Relaxed structures from a DFT study of interstitial O near the interface of amorphous Al2O3 on amorphous In3GaZn2O8

They can include metastable forms and reference structures, such as a clean host or a free molecule. Learned potentials proposed many of the starting structures, and made any amorphous part.

A periodic cell (Al52Ga10In30O159Zn20, charge -1, net moment 1 μB), relaxed in r2SCAN:
271
Lattice="11 0 0 0 11 0 0 0 26.1985" pbc="T T T"
O 7.548 9.458 0.232
O 0.333 10.06 0.208
In 8.212 3.522 0.395
In 2.548 3.711 0.64
O 5.503 7.155 0.608
Zn 6.991 0.232 0.82
Zn 3.598 0.296 0.782
O 9.233 5.178 0.958
O 5.969 3.176 1.117
Ga 5.695 5.256 1.06
In 9.397 9.091 1.091
In 3.448 7.437 1.153
O 1.303 7.727 1.165
O 3.819 5.202 1.429
In 0.092 6.009 1.418
Zn 0.024 2.352 1.627
O 9.149 2.22 1.683
O 3.255 9.642 1.772
O 3.252 1.994 1.89
Zn 1.314 9.71 1.989
O 1.02 3.929 2.235
O 5.844 0.073 2.385
O 9.466 7.46 2.391
O 0.843 0.747 2.583
O 8.826 10.505 2.56
In 5.33 2.063 2.733
O 6.529 5.654 2.716
Zn 8.44 5.732 2.666
O 3.934 7.202 3.229
Ga 10.29 0.051 3.535
Ga 2.322 1.552 3.493
Zn 8.82 2.714 3.513
Zn 4.03 5.111 3.475
O 0.584 6.466 3.6
In 4.224 9.46 3.632
O 0.199 9.395 3.652
O 7.136 1.933 3.941
O 9.384 4.5 3.95
O 4.741 3.474 4.057
Ga 10.185 7.666 4.126
O 6.108 8.935 4.219
In 7.216 10.714 4.175
O 3.533 0.389 4.295
In 0.633 4.369 4.263
Zn 2.311 7.062 4.387
In 6.32 6.889 4.543
O 10.004 1.5 4.572
O 1.693 2.562 4.888
O 2.623 5.225 4.93
O 8.483 7.137 4.973
O 2.898 8.723 5.232
Zn 1.117 9.434 5.421
In 6.198 2.918 5.582
O 8.805 10.189 5.576
O 6.734 5.035 5.654
O 10.819 8.012 5.918
O 6.237 0.518 5.981
In 8.831 5.014 5.997
Zn 4.22 0.672 6.097
O 10.933 4.835 6.144
O 5.108 6.984 6.305
In 9.165 1.099 6.462
Zn 1.113 1.575 6.501
O 4.402 2.578 6.593
O 8.043 2.979 6.689
In 2.783 4.122 6.65
In 8.837 8.419 6.828
O 0.957 10.67 6.832
Zn 0.31 6.532 7.163
In 3.886 8.355 7.161
Zn 5.792 5.505 7.333
O 10.566 2.162 7.469
O 9.262 6.435 7.614
O 4.233 10.401 7.647
O 2.159 2.499 7.868
O 1.835 7.927 7.891
O 1.246 5.067 7.995
O 7.149 8.776 8.014
In 6.413 10.79 7.985
O 4.154 4.752 8.216
O 8.374 0.562 8.346
Ga 0.932 9.557 8.271
In 4.072 2.527 8.739
In 7.824 2.799 8.814
O 10.171 9.182 8.832
O 6.001 1.737 8.872
O 6.816 4.851 8.902
In 0.428 3.23 9.024
Zn 8.609 5.644 9.249
O 4.385 8.091 9.291
O 9.427 3.914 9.707
Zn 2.314 7.357 9.718
O 1.768 9.847 9.875
In 3.908 10.13 9.917
In 6.582 8.235 9.973
In 9.336 0.092 10.12
In 4.919 5.177 10.14
O 3.38 1.136 10.16
O 6.054 10.282 10.203
O 10.818 1.494 10.37
O 8.537 7.234 10.429
Ga 10.204 8.075 10.375
O 1.912 3.689 10.453
Zn 1.488 0.636 10.631
O 0.59 6.944 10.665
O 7.992 1.657 10.85
O 4.753 3.238 10.774
Zn 6.016 1.566 10.909
O 3.251 6.297 11.065
O 6.067 6.529 11.199
O 9.875 9.547 11.537
Ga 3.107 2.705 11.6
In 9.318 2.94 11.776
In 1.494 5.274 11.851
O 3.735 9.551 12.041
Zn 7.929 6.362 12.14
In 4.493 7.511 12.292
O 2.118 1.289 12.372
O 10.86 4.05 12.439
O 8.009 4.512 12.607
O 5.317 1.26 12.706
O 6.258 8.624 12.658
Zn 5.506 10.381 12.81
O 2.957 4.056 12.873
O 10.024 1.421 13.309
Ga 9.928 8.978 13.3
O 8.713 7.57 13.502
Ga 0.839 1.447 13.623
In 2.441 9.49 13.645
O 0.624 8.383 13.748
O 3.41 7.546 14.011
O 0.96 5.652 14.062
Ga 5.9 2.079 14.213
Al 10.971 4.233 14.165
O 5.709 3.925 14.257
Al 7.561 4.213 14.284
Zn 3.877 4.525 14.373
O 7.704 2.42 14.517
In 7.138 8.52 14.565
O 1.288 10.95 14.605
O 6.349 10.459 14.685
O 0.931 2.887 14.759
O 9.405 9.925 14.827
Al 0.764 7.095 14.958
O 9.467 4.496 15.073
In 9.154 1.079 15.214
O 7.296 5.708 15.36
O 3.067 9.403 15.728
Al 3.643 7.654 15.85
O 5.244 1.585 15.937
O 4.049 5.781 15.909
O 10.22 7.258 15.872
O 5.623 7.691 15.933
Al 8.975 5.986 15.971
O 1.928 6.913 16.243
Al 6.146 0.076 16.295
O 3.002 3.538 16.309
Al 9.767 8.963 16.311
Al 1.816 10.532 16.281
Al 5.774 5.861 16.382
Al 1.232 2.653 16.514
O 8.084 8.458 16.627
O 10.393 2.062 16.712
Al 2.373 5.209 16.694
O 7.832 0.395 16.799
O 2.061 1.151 16.893
Al 4.534 2.88 16.962
O 0.279 9.731 16.954
O 0.641 4.33 17.053
O 5.728 4.193 17.226
Al 9.775 3.598 17.377
O 5.492 9.86 17.397
Al 6.533 8.288 17.483
O 8.885 5.183 17.554
O 8.034 2.9 17.821
O 3.857 7.766 17.872
O 6.608 6.424 17.964
Al 7.256 4.469 18.114
O 2.582 10.27 18.234
Al 7.909 1.244 18.342
Al 4.081 9.42 18.347
O 4.2 2.049 18.463
O 2.539 5.322 18.453
Al 2.536 1.153 18.721
Al 0.823 9.64 18.688
O 1.424 2.595 18.817
Al 2.697 6.984 18.948
Al 1.089 4.396 19.074
O 6.46 0.631 19.167
O 10.186 3.515 19.18
O 1.313 8.02 19.173
O 6.808 8.572 19.243
O 10.136 9.117 19.288
O 9.311 0.909 19.376
O 0.022 5.782 19.448
Al 10.871 1.876 19.535
O 0.77 0.23 19.569
Al 7.188 6.84 19.689
O 7.477 4.767 19.87
Al 9.414 5.063 19.943
Al 10.643 7.463 19.916
Al 5.064 1.577 19.972
O 8.9 6.836 20.039
O 4.51 9.392 20.144
Al 6.357 10.025 20.286
Al 9.457 10.38 20.272
O 3.331 0.918 20.411
O 3.401 6.814 20.557
O 1.806 4.34 20.905
O 5.903 6.424 20.866
O 5.898 2.864 20.968
O 7.946 10.235 21.075
O 0.408 1.928 21.28
Al 6.113 4.668 21.313
Al 4.795 7.796 21.309
O 5.547 0.396 21.383
Al 0.927 0.216 21.477
O 2.053 9.847 21.547
Al 3.768 10.515 21.482
O 9.812 4.657 21.626
Al 2.913 5.523 21.644
O 0.121 7.455 21.633
O 10.385 10.426 21.75
O 6.138 8.812 21.971
Al 1.341 3.121 22.092
O 4.333 4.594 22.194
Al 6.486 1.7 22.304
Al 1.674 8.177 22.397
Al 0.078 5.775 22.528
O 3.59 8.29 22.599
O 8.147 2.3 22.684
Al 7.523 9.59 22.661
O 7.153 4.87 22.825
O 1.855 6.321 22.811
O 2.734 2.431 23.002
Al 8.793 4.112 22.974
O 0.603 4.062 23.341
O 3.957 10.93 23.291
O 0.997 0.44 23.433
Al 10.411 9.996 23.44
Al 4.115 3.42 23.506
O 8.941 8.901 23.474
O 6.993 0.09 23.564
O 5.559 2.406 23.678
O 9.769 5.893 23.763
Al 2.631 0.877 23.886
O 0.719 8.823 23.867
O 4.953 6.428 24.061
Al 6.503 5.764 24.235
Al 4.092 7.894 24.23
Al 8.529 1.519 24.26
Al 9.193 7.38 24.43
Al 5.38 10.79 24.353
O 9.807 0.322 24.569
O 9.314 3.354 24.595
O 7.497 7.117 24.847
O 5.338 9.089 24.821
Al 0.04 3.844 24.977
O 3.972 3.383 25.287
Al 0.513 0.594 25.362
O 2.774 8.032 25.369
O 2.33 0.599 25.558
O 7.431 1.774 25.64
Al 5.647 2.566 25.579
O 6.549 4.614 25.572
Al 0.986 8.406 25.635
O 5.149 0.756 25.821
O 10.227 7.77 25.793
Al 6.494 8.207 25.842
O 0.436 2.318 25.858
O 1 4.949 25.961

A periodic cell (Al52Ga10In30O159Zn20, charge +1, net moment 1 μB), relaxed in r2SCAN:
271
Lattice="11 0 0 0 11 0 0 0 26.1985" pbc="T T T"
O 7.546 9.452 0.238
O 0.331 10.085 0.216
In 8.245 3.507 0.352
O 5.536 7.123 0.642
Zn 3.614 0.238 0.739
In 2.567 3.639 0.664
Zn 6.915 0.218 0.768
O 5.971 3.165 1.133
Ga 5.705 5.218 1.062
O 9.172 5.165 1.072
In 9.407 9.192 1.081
In 3.475 7.419 1.156
O 1.332 7.787 1.188
In 10.931 6.23 1.274
O 3.812 5.181 1.423
Zn 0.036 2.187 1.594
O 9.175 2.244 1.682
O 3.353 1.901 1.823
O 3.289 9.604 1.757
Zn 1.343 9.744 2.01
O 5.873 0.049 2.401
O 9.408 7.517 2.374
O 1.311 3.398 2.465
O 8.858 10.543 2.591
O 0.868 0.65 2.659
In 5.317 2.045 2.741
O 6.496 5.604 2.759
Zn 8.405 5.734 2.752
O 3.962 7.176 3.254
Ga 2.296 1.707 3.416
Zn 3.998 5.086 3.435
Zn 8.85 2.709 3.492
O 0.535 6.391 3.537
Ga 10.304 0.002 3.637
In 4.21 9.519 3.623
O 0.197 9.331 3.675
O 7.144 1.965 3.926
O 4.639 3.438 4.102
O 9.43 4.484 4.06
Ga 10.176 7.651 4.083
In 7.229 10.689 4.104
O 3.564 0.472 4.25
In 0.622 4.328 4.216
Zn 2.284 7.064 4.323
O 6.061 8.959 4.303
In 6.199 6.891 4.501
O 10.036 1.521 4.607
O 2.532 5.222 4.885
O 8.448 7.093 4.941
O 1.753 2.552 5.003
O 2.861 8.726 5.208
Zn 1.085 9.409 5.446
In 6.207 2.929 5.55
O 8.881 10.169 5.477
O 6.668 5.034 5.638
O 10.805 7.939 5.887
O 6.396 0.545 5.996
Zn 4.303 0.609 6.028
In 8.743 5.058 6.01
O 10.876 4.333 6.32
O 5.028 6.944 6.279
In 8.996 1.103 6.377
In 2.912 3.923 6.419
Zn 1.131 1.509 6.513
O 4.47 2.478 6.626
O 8.033 3.023 6.702
In 8.823 8.406 6.747
O 0.909 10.65 6.865
In 3.854 8.35 7.123
O 0.8 4.839 7.318
Zn 5.725 5.493 7.319
O 10.518 2.233 7.374
Zn 0.304 6.725 7.361
O 9.31 6.392 7.596
O 4.275 10.386 7.591
O 2.12 2.535 7.866
O 1.784 7.907 7.913
O 7.154 8.753 7.915
In 6.436 10.782 7.993
O 4.062 4.718 8.147
O 8.404 0.603 8.325
Ga 0.896 9.572 8.32
In 4.043 2.516 8.742
In 7.778 2.814 8.824
O 10.146 9.145 8.808
O 5.987 1.719 8.923
O 6.784 4.861 8.871
In 0.426 3.173 9.094
Zn 8.598 5.611 9.249
O 4.379 8.084 9.224
O 9.432 3.876 9.695
Zn 2.291 7.583 9.849
In 6.565 8.159 9.852
O 1.836 9.715 9.896
In 3.999 10.12 9.913
O 10.942 1.284 10.025
In 9.281 0.093 10.149
O 3.397 1.087 10.121
In 4.784 5.23 10.086
O 6.141 10.206 10.148
O 1.901 3.801 10.401
O 8.494 7.213 10.387
Ga 10.141 8.073 10.371
Zn 1.561 0.539 10.639
O 0.519 6.913 10.565
O 4.683 3.28 10.747
O 7.993 1.681 10.85
Zn 5.981 1.634 10.934
O 3.2 6.382 11.074
O 6.008 6.534 11.134
O 9.856 9.553 11.52
Ga 3.048 2.804 11.601
In 1.441 5.353 11.848
In 9.168 3.013 11.886
O 3.768 9.558 12.034
Zn 7.848 6.457 12.151
O 2.067 1.377 12.306
In 4.511 7.501 12.333
O 10.847 4.009 12.383
O 7.908 4.587 12.575
O 5.334 1.247 12.696
O 6.269 8.58 12.705
Zn 5.535 10.361 12.844
O 2.933 4.149 12.857
O 10.006 1.407 13.248
Ga 9.928 9.012 13.307
O 8.721 7.602 13.488
Ga 0.816 1.469 13.601
O 0.631 8.418 13.719
In 2.466 9.494 13.655
O 0.884 5.708 13.975
O 3.398 7.549 14.021
Al 10.945 4.258 14.113
Ga 5.898 2.089 14.205
O 5.682 3.931 14.255
Al 7.523 4.265 14.274
O 7.717 2.453 14.418
Zn 3.85 4.532 14.399
In 7.147 8.519 14.606
O 1.329 10.993 14.575
O 0.916 2.924 14.717
O 6.361 10.472 14.687
O 9.418 9.958 14.831
Al 0.75 7.121 14.933
O 9.423 4.548 14.956
In 9.132 1.105 15.197
O 7.274 5.756 15.342
O 3.059 9.415 15.727
O 10.207 7.285 15.847
O 5.251 1.603 15.923
O 4.049 5.8 15.93
Al 8.976 5.993 15.932
Al 3.634 7.662 15.87
O 5.617 7.715 15.959
O 1.909 6.902 16.213
Al 6.141 0.09 16.3
O 3.003 3.557 16.276
Al 9.77 8.988 16.321
Al 1.819 10.561 16.278
Al 5.772 5.889 16.403
Al 1.214 2.677 16.472
O 8.082 8.501 16.636
O 10.376 2.099 16.667
Al 2.366 5.22 16.712
O 7.826 0.432 16.787
O 2.039 1.185 16.888
Al 4.542 2.905 16.947
O 0.288 9.752 16.945
O 0.64 4.334 17.052
O 5.745 4.211 17.22
Al 9.778 3.598 17.428
O 5.491 9.878 17.408
O 8.888 5.177 17.5
Al 6.538 8.309 17.502
O 8.04 2.911 17.847
O 3.839 7.783 17.873
O 6.627 6.44 17.976
Al 7.272 4.489 18.118
O 2.583 10.298 18.221
Al 7.915 1.253 18.348
O 4.204 2.07 18.443
Al 4.077 9.438 18.353
O 2.538 5.331 18.466
Al 2.54 1.177 18.713
Al 0.829 9.65 18.684
O 1.424 2.605 18.854
Al 2.702 6.992 18.967
Al 1.1 4.4 19.11
O 6.466 0.638 19.168
O 10.186 3.522 19.216
O 1.323 8.033 19.18
O 6.822 8.586 19.256
O 10.141 9.114 19.275
O 9.322 0.912 19.374
O 0.024 5.782 19.473
O 0.773 0.232 19.585
Al 10.88 1.882 19.571
Al 7.211 6.854 19.704
Al 5.07 1.592 19.95
O 7.503 4.785 19.878
Al 10.66 7.471 19.934
Al 9.429 5.07 20.014
O 8.917 6.845 20.086
O 4.522 9.403 20.148
Al 6.371 10.041 20.292
Al 9.469 10.378 20.263
O 3.358 0.924 20.391
O 3.415 6.817 20.567
O 5.904 2.89 20.943
O 1.809 4.352 20.936
O 5.922 6.439 20.879
O 7.963 10.235 21.08
O 0.41 1.931 21.311
Al 6.124 4.688 21.315
Al 4.807 7.807 21.311
O 5.57 0.418 21.392
Al 0.933 0.214 21.481
Al 3.784 10.531 21.472
O 0.159 7.454 21.648
O 2.075 9.859 21.562
O 9.836 4.645 21.692
Al 2.931 5.529 21.663
O 10.397 10.408 21.743
O 6.141 8.826 21.986
Al 1.355 3.121 22.119
O 4.352 4.598 22.205
Al 6.47 1.748 22.266
Al 1.704 8.178 22.407
Al 0.122 5.778 22.577
O 3.609 8.28 22.611
O 8.147 2.255 22.699
Al 7.553 9.561 22.653
O 7.18 4.848 22.828
O 1.893 6.329 22.844
O 2.762 2.406 22.988
Al 8.788 4.021 22.981
O 3.982 10.915 23.284
O 1 0.439 23.432
O 0.679 4.068 23.402
Al 10.426 9.972 23.425
Al 4.122 3.414 23.507
O 8.964 8.874 23.479
O 7.048 0.047 23.61
O 5.573 2.404 23.675
O 9.887 5.925 23.848
Al 2.65 0.856 23.871
O 0.74 8.828 23.887
O 4.986 6.412 24.091
Al 8.426 1.342 24.232
Al 6.534 5.74 24.24
Al 4.11 7.87 24.234
Al 5.398 10.754 24.339
Al 9.226 7.38 24.453
O 9.803 0.277 24.561
O 9.325 3.39 24.615
O 5.352 9.063 24.839
O 7.534 7.086 24.873
Al 0.042 3.84 25.007
Al 0.52 0.584 25.314
O 3.973 3.366 25.288
O 2.796 8.014 25.381
O 2.339 0.551 25.537
O 7.433 1.755 25.648
Al 5.654 2.568 25.58
O 6.553 4.575 25.568
Al 1.033 8.459 25.645
O 5.171 0.732 25.803
O 0.457 2.289 25.849
O 10.255 7.771 25.847
Al 6.513 8.175 25.852
O 0.927 4.868 26.164

A periodic cell (Al52Ga10In30O159Zn20, charge +2), relaxed in r2SCAN:
271
Lattice="11 0 0 0 11 0 0 0 26.1985" pbc="T T T"
O 7.543 9.443 0.245
O 0.351 10.113 0.209
In 8.271 3.503 0.32
In 2.571 3.651 0.646
O 5.557 7.102 0.639
Zn 3.599 0.26 0.74
Zn 6.883 0.192 0.787
O 5.978 3.156 1.136
O 9.201 5.148 1.091
Ga 5.717 5.202 1.06
In 9.408 9.215 1.095
In 3.493 7.422 1.151
O 1.349 7.805 1.197
In 10.939 6.255 1.27
O 3.826 5.178 1.426
Zn 0.043 2.22 1.561
O 9.182 2.266 1.697
O 3.302 9.615 1.746
O 3.365 1.92 1.829
Zn 1.355 9.758 2.001
O 5.863 0.051 2.435
O 9.4 7.526 2.386
O 1.319 3.406 2.454
O 0.871 0.673 2.63
O 8.853 10.566 2.597
Zn 8.414 5.738 2.749
In 5.322 2.058 2.754
O 6.505 5.591 2.768
O 3.986 7.191 3.247
Ga 2.292 1.717 3.406
Zn 4.018 5.089 3.424
Zn 8.856 2.718 3.506
O 0.539 6.416 3.542
Ga 10.32 0.036 3.606
In 4.232 9.539 3.608
O 0.196 9.357 3.671
O 7.153 1.971 3.93
O 4.646 3.445 4.135
O 9.444 4.488 4.078
Ga 10.177 7.67 4.087
In 7.235 10.703 4.134
In 0.636 4.349 4.189
O 3.531 0.47 4.252
Zn 2.297 7.083 4.301
O 6.069 8.965 4.324
In 6.201 6.895 4.492
O 10.051 1.527 4.609
O 2.547 5.237 4.856
O 1.761 2.571 4.997
O 8.447 7.095 4.955
O 2.869 8.733 5.203
Zn 1.097 9.438 5.432
O 8.858 10.191 5.52
In 6.224 2.9 5.572
O 6.668 5.022 5.65
O 10.8 7.974 5.889
O 6.338 0.547 5.986
Zn 4.271 0.598 6.025
In 8.738 5.062 6.014
O 10.919 4.399 6.311
O 5.026 6.931 6.274
In 9.087 1.106 6.422
In 2.964 3.927 6.363
Zn 1.124 1.551 6.517
O 4.47 2.466 6.636
O 8.053 3.014 6.711
In 8.811 8.416 6.747
O 0.942 10.672 6.864
In 3.854 8.347 7.11
O 0.834 4.888 7.262
Zn 5.731 5.495 7.316
O 10.546 2.242 7.4
Zn 0.287 6.771 7.364
O 9.321 6.389 7.6
O 4.262 10.38 7.602
O 2.12 2.605 7.855
O 1.786 7.909 7.913
O 7.137 8.75 7.912
In 6.428 10.786 7.974
O 4.076 4.729 8.14
O 8.386 0.596 8.339
Ga 0.9 9.584 8.31
In 4.037 2.535 8.741
In 7.779 2.804 8.829
O 10.152 9.143 8.797
O 5.975 1.723 8.927
O 6.782 4.865 8.872
In 0.399 3.138 9.111
O 4.367 8.073 9.223
Zn 8.604 5.607 9.252
O 9.421 3.871 9.708
Zn 2.306 7.571 9.838
In 6.565 8.163 9.848
O 1.836 9.721 9.892
In 3.997 10.12 9.898
O 3.382 1.092 10.116
O 10.932 1.267 10.083
In 4.801 5.235 10.085
O 6.133 10.208 10.144
In 9.257 0.084 10.159
O 1.882 3.795 10.398
O 8.498 7.213 10.381
Ga 10.146 8.075 10.363
O 0.529 6.918 10.554
Zn 1.564 0.527 10.651
O 4.67 3.281 10.749
Zn 5.97 1.623 10.93
O 7.978 1.677 10.859
O 3.202 6.367 11.075
O 6.012 6.548 11.141
O 9.853 9.55 11.514
Ga 3.032 2.81 11.596
In 1.423 5.355 11.841
In 9.154 3.002 11.904
O 3.771 9.568 12.035
Zn 7.86 6.447 12.141
O 2.055 1.384 12.303
In 4.505 7.496 12.334
O 10.84 3.999 12.379
O 7.893 4.583 12.564
O 5.322 1.242 12.694
O 6.248 8.599 12.719
O 2.921 4.149 12.859
Zn 5.51 10.362 12.866
O 9.997 1.401 13.255
Ga 9.919 9.017 13.303
O 8.703 7.612 13.472
Ga 0.805 1.467 13.607
O 0.621 8.414 13.711
In 2.456 9.485 13.655
O 0.876 5.706 13.965
O 3.39 7.543 14.017
Al 10.939 4.256 14.109
Ga 5.89 2.094 14.204
O 5.671 3.934 14.244
Al 7.515 4.269 14.268
O 7.709 2.454 14.405
Zn 3.839 4.526 14.408
In 7.147 8.516 14.616
O 1.325 10.989 14.569
O 0.909 2.924 14.719
O 6.353 10.476 14.68
O 9.406 9.956 14.829
O 9.411 4.55 14.936
Al 0.739 7.118 14.928
In 9.12 1.107 15.202
O 7.267 5.758 15.337
O 3.055 9.412 15.719
O 10.193 7.282 15.836
O 5.239 1.604 15.915
O 4.043 5.801 15.931
Al 8.971 5.981 15.928
Al 3.629 7.661 15.872
O 5.613 7.715 15.958
O 1.9 6.899 16.207
Al 6.127 0.093 16.298
O 2.996 3.558 16.271
Al 9.764 8.986 16.318
Al 1.815 10.556 16.276
Al 5.768 5.888 16.404
Al 1.203 2.674 16.479
O 8.075 8.508 16.637
O 10.367 2.099 16.671
Al 2.357 5.219 16.711
O 7.811 0.436 16.783
O 2.034 1.181 16.881
Al 4.535 2.905 16.946
O 0.282 9.747 16.941
O 0.63 4.332 17.061
O 5.743 4.208 17.216
Al 9.771 3.591 17.448
O 5.485 9.877 17.404
O 8.884 5.168 17.493
Al 6.533 8.309 17.503
O 8.035 2.904 17.86
O 3.834 7.784 17.865
O 6.627 6.436 17.976
Al 7.269 4.485 18.119
O 2.577 10.291 18.213
Al 7.908 1.244 18.352
O 4.197 2.062 18.436
Al 4.074 9.437 18.355
O 2.53 5.33 18.463
Al 2.532 1.168 18.708
Al 0.824 9.645 18.68
O 1.414 2.596 18.843
Al 2.7 6.991 18.959
Al 1.101 4.391 19.111
O 6.462 0.625 19.175
O 10.179 3.519 19.238
O 1.315 8.024 19.173
O 6.823 8.582 19.256
O 10.137 9.109 19.276
O 9.318 0.904 19.376
O 0.023 5.769 19.504
O 0.773 0.226 19.583
Al 10.876 1.873 19.573
Al 7.212 6.851 19.703
Al 5.062 1.579 19.94
O 7.507 4.779 19.881
Al 10.658 7.468 19.932
Al 9.423 5.062 20.048
O 8.918 6.841 20.096
O 4.521 9.397 20.148
Al 6.371 10.03 20.3
Al 9.466 10.371 20.268
O 3.356 0.913 20.386
O 3.424 6.812 20.551
O 5.902 2.881 20.929
O 1.821 4.334 20.918
O 5.923 6.431 20.876
O 7.963 10.226 21.091
O 0.411 1.925 21.312
Al 6.117 4.682 21.308
Al 4.808 7.798 21.303
O 5.562 0.407 21.4
Al 0.935 0.207 21.48
Al 3.784 10.524 21.476
Al 2.944 5.515 21.634
O 0.17 7.445 21.648
O 2.078 9.852 21.563
O 9.804 4.657 21.744
O 10.403 10.396 21.743
O 6.144 8.808 21.976
Al 1.375 3.107 22.111
O 4.357 4.587 22.193
Al 6.442 1.746 22.251
Al 1.72 8.181 22.412
Al 0.145 5.764 22.599
O 3.62 8.271 22.611
O 8.133 2.178 22.71
Al 7.561 9.517 22.652
O 7.175 4.806 22.82
O 1.913 6.33 22.811
O 2.781 2.394 22.973
Al 8.742 3.912 22.951
O 3.974 10.897 23.296
O 1 0.433 23.434
O 0.719 4.072 23.386
Al 10.443 9.964 23.427
Al 4.128 3.411 23.506
O 8.984 8.855 23.474
O 7.04 10.978 23.638
O 5.577 2.39 23.674
Al 2.65 0.859 23.872
O 0.754 8.821 23.889
O 10.063 5.98 23.959
O 5.004 6.389 24.086
Al 8.356 1.212 24.23
Al 6.554 5.718 24.236
Al 4.118 7.841 24.231
Al 5.383 10.718 24.353
Al 9.264 7.387 24.479
O 9.798 0.257 24.561
O 9.313 3.483 24.599
O 5.354 9.03 24.844
O 7.563 7.066 24.861
Al 0.024 3.937 24.98
Al 0.508 0.624 25.309
O 3.986 3.367 25.285
O 2.802 7.999 25.377
O 2.331 0.621 25.546
Al 5.661 2.559 25.584
O 6.565 4.558 25.569
O 7.441 1.736 25.652
Al 1.044 8.475 25.653
O 5.173 0.717 25.808
O 0.412 2.339 25.818
Al 6.531 8.151 25.847
O 10.255 7.816 25.887
O 0.953 4.901 26.166
